- Sn at the bcc Mo Σ11 (113)[1-10] symmetric tilt boundary, solute on the Mo site 2.7 Å away from the interface plane, boundary area of 0.99 nm² per solute atom: r2SCAN (remark: this method missed its lab check) segregation energy from a substitutional site in bulk Mo (negative if bound) -0.57 eV